Formula & Symmetry & System & Functional & Remark & Result \\
\hline
HfO2 & Pca21 & N on O's site next to N on O's site, in its lowest form at each charge & DD-r²SCAN & not checked against measurements & defect relaxation volume in charge state +1 at E$_{F}$ = E$_{VBM}$ 5.5 Å^3; relaxation volume of the defect with charge +1, electron chemical potential at the CBM 7.3 Å^3 \\
BN & F-43m & C on B's site next to O on N's site, in its lowest form at each charge & HSE06 & not checked against measurements & defect relaxation volume for q = 0 1.5 Å^3; slope of the defect formation energy versus biaxial strain in the (001) plane (tensile positive) for charge state 0 -59 meV/%; strain derivative of the defect formation energy for uniaxial stress along [110] (tensile strain positive), charge state 0, minimum over defect orientations -120 meV/%; maximum ∂E$_{form}$/∂ε over orientations, uniaxial tension along [110] with lateral relaxation, charge state 0 61 meV/% \\
α-quartz germanium dioxide & No. 152 & Al-for-Ge substitution next to a F-for-O substitution, energetically preferred configuration in each charge state & DD-r²SCAN & not checked against measurements & defect relaxation volume in charge state +1 at E$_{F}$ = E$_{VBM}$ 1.9 Å^3; relaxation volume of the defect with charge +1, electron chemical potential at the CBM 9.5 Å^3 \\
nickel disilicide & No. 225 & migration of the O interstitial, highest-energy TS for 3D migration, O coordination: 3 Si + 1 Ni & r2SCAN & rough, from a coarse k-mesh & defect relaxation volume 10.0 Å^3 \\